Simulation summary

PBEsol gives AgHg2I5 (P1) an average electron effective mass of 0.29 m_0. r²SCAN+SOC gives Ca₂SrCl₆ (P6̄2m) an average electron effective mass of 0.75 m_0. mBEEF gives Rb2TlSbO4 (Imm2) an average electron effective mass of 0.77 m_0. r²SCAN gives Al₅As₂Sb₃ (I4̄m2) an average electron effective mass of 0.19 m_0. r²SCAN predicts that Cd₂Zn₂SSe₃ (Amm2) has an average electron effective mass of 0.12 m_0. r²SCAN gives NaLiLaYTe₄ (P2/m) (remark: doubtful) an average electron effective mass of 0.47 m_0. PBEsol gives LuCdPO (R-3m) an average electron effective mass of 0.25 m_0. r²SCAN predicts that KGaGe (P6₃/mmc) has an average electron effective mass of 0.34 m_0. PBEsol predicts that Sr₃CaSe₄ (Pm3̄m) has an average electron effective mass of 0.37 m_0. BLYP+D3 predicts that BiAsTe3 (P21/m) has an average electron effective mass of 0.15 m_0. rVV10 predicts that Cd5HgS4Se2 (C2) has an average electron effective mass of 0.18 m_0. PBEsol gives CdAsO₂Cl (P2₁/m) an average electron effective mass of 0.77 m_0. MVS gives Pb5S3Te2 (I-4m2) (remark: doubtful) an average electron effective mass of 0.75 m_0. PBEsol gives YAsO₃ (R3m) an average electron effective mass of 0.93 m_0. PBEsol gives InGaAlBAs₃N (P1) an average electron effective mass of 0.19 m_0. rVV10 gives ScFClI (R3m) (remark: doubtful) an average electron effective mass of 1.23 m_0.